Si, Ar interstitial, at the allowed chemical potentials that minimize its formation energy by r2SCAN with HSE06 band edges → formation energy with Fermi level at valence band top (charge 0) 6.64 eV
wadsleyite (Mg2SiO4) in Imma, self-trapped electron by r2SCAN meta-GGA (remark: no self-trapped carrier was found) → trapping energy 0.00 eV
RbCd(CO3)F in P-6m2, (0001) surface, ending in half a plane of RbF over CdCO3, from the bulk band edges by HSE06 hybrid DFT → ionization potential 5.79 eV
Y3GaS6 in Cmc21, S vacancy, site 8b at 0.16 0.03 0.29 by r2SCAN with HSE06 band edges (remark: further charges may be stable) → emission width at 300 K (hole capture at charge +1) 0.45 eV
zinc-blende Si<sub>0.5</sub>Ge<sub>0.5</sub>, Sn at the Ge position paired with Sn at the Ge position, ordered alloy phase by HSE06 hybrid DFT (remark: Sn_Ge–Sn_Ge(0) can rearrange into a lower defect) → net spin moment (charge 0) 0 μB
GaP, Ga vacancy paired with Mg at the Ga position by r2SCAN meta-GGA (remark: Mg_Ga–v_Ga(-1) can rearrange into a lower defect; Mg_Ga–v_Ga can rearrange into a lower defect) → transition level above valence band (-1/-2) 0.56 eV
LuBiO<sub>3</sub> in C2/c, #15, Sn at the Bi position by r2SCAN with HSE06 band edges → zero phonon line (electron capture at charge 0) 2.05 eV, relaxation energy (electron capture at charge 0) 1.26 eV, mean phonon energy (electron capture at charge 0) 45 meV, lower bound on the Huang Rhys factor (electron capture at charge 0) 27.8, classical barrier to nonradiative capture (electron capture at charge 0) 0.12 eV, emission peak if radiative (electron capture at charge 0) 0.79 eV
Ag<sub>25</sub>Bi<sub>3</sub>O<sub>18</sub> in P-3, #147, O vacancy, 6g position (0.08, 0.17, 0.7), host decomposition products as atomic reservoirs by r2SCAN with HSE06 band edges (remark: further charges may be stable; From another starting structure this defect rearranged the whole cell, so a lower form exists, its energies are upper limits, and its levels may be wrong) → formation energy with Fermi level in mid gap 0.68 eV
α-quartz SiO<sub>2</sub>, O vacancy paired with As at the Si position by HSE06 hybrid DFT (remark: the host may rearrange around As_Si–v_O(+2); As_Si–v_O(+2) may not be converged; shallow levels aren't counted) → highest stable charge 2 e
Cd<sub>3</sub>BeTe<sub>4</sub> in P-43m, #215, Cd self-interstitial by r2SCAN+rVV10 with HSE06 band edges → unpaired electrons (charge +2) 0.00, unpaired electrons (charge +1) 1, unpaired electrons (charge 0) 0.00
BaAg<sub>3</sub>Al<sub>2</sub> (110) in Cmcm, #63, top layer Ag, then Ag by r2SCAN meta-GGA → work function 3.37 eV
corundum (Al<sub>2</sub>O<sub>3</sub>), O vacancy paired with F at the O position by r2SCAN meta-GGA (remark: F_O–v_O(-2) has rearranged away from the named sites) → binding energy (positive if they attract) (F_O(-1) + v_O(-1) → F_O–v_O(-2)) 1.29 eV
CsSbH2Cl8 in P-1, interstitial Sb by HSE06 hybrid DFT (remark: further charges may be stable) → transition level above valence band (0/-1) 2.63 eV, transition level below conduction band (0/-1) 0.76 eV
ordered Hf<sub>0.75</sub>Ti<sub>0.25</sub>O<sub>2</sub> in P-1, #2, Nb at the Ti position by HSE06 hybrid DFT (remark: further charges may be stable) → zero phonon line (hole capture at charge 0) 3.60 eV, relaxation energy (hole capture at charge 0) 0.87 eV, mean phonon energy (hole capture at charge 0) 83 meV, lower bound on the Huang Rhys factor (hole capture at charge 0) 10.5, classical barrier to nonradiative capture (hole capture at charge 0) 2.13 eV, emission peak if radiative (hole capture at charge 0) 2.73 eV
Ba4AgAuO6 in Cmcm by r2SCAN with HSE06 band edges → p type limit above valence band -0.24 eV, n type limit below conduction band 0.91 eV
C<sub>3</sub>H<sub>3</sub>InO<sub>6</sub> in P6<sub>3</sub>, #173, Sn at the In position by r2SCAN+rVV10 with HSE06 band edges → zero phonon line (hole capture at charge -1) 3.59 eV, relaxation energy (hole capture at charge -1) 1.51 eV, mean phonon energy (hole capture at charge -1) 53 meV, classical barrier to nonradiative capture (hole capture at charge -1) 0.72 eV, emission peak if radiative (hole capture at charge -1) 2.08 eV, emission width at 300 K (hole capture at charge -1) 0.76 eV
chalcopyrite CdSiP<sub>2</sub>, As at the Si position, at the allowed chemical potentials that minimize its formation energy by r2SCAN with HSE06 band edges → formation energy with Fermi level in mid gap 1.11 eV
BaFeIrP<sub>2</sub> in I4/mmm, #139, configurationally random alloy by r2SCAN meta-GGA → volume 19.3 Å³ per atom
In<sub>2</sub>Se (010) in Pnnm, #58, top layer In, then Se by r2SCAN+rVV10 → tensile surface stress averaged over directions 0.2 N/m
BaCa3Pd in I4mm by r2SCAN+rVV10 → nearest neighbours (Ca–Pd) 2.79 Å, nearest neighbours (Ba–Pd) 3.08 Å
Li2O2 in P-62m, interstitial H by r2SCAN with HSE06 band edges (remark: further charges may be stable) → zero phonon line (electron capture at charge 0) 2.68 eV, relaxation energy (electron capture at charge 0) 1.66 eV, mean phonon energy (electron capture at charge 0) 94 meV, lower bound on the Huang Rhys factor (electron capture at charge 0) 17.5, classical barrier to nonradiative capture (electron capture at charge 0) 0.16 eV, emission peak if radiative (electron capture at charge 0) 1.02 eV
MgCdZn2Se4 in I-42m, Se vacancy by DD-RSH-CAM → transition level above valence band (+2/0) 1.71 eV, transition level below conduction band (+2/0) 1.38 eV
BaCaSi in Pnma, (100) surface, ending in Ba over Ca, from the bulk band edges by r2SCAN meta-GGA → electron affinity 1.52 eV
Sr<sub>2</sub>MnGe<sub>2</sub>O<sub>7</sub> (100) in P-42<sub>1</sub>m, #113, top layer O, then Sr by r2SCAN+U → theoretical gap at face 2.49 eV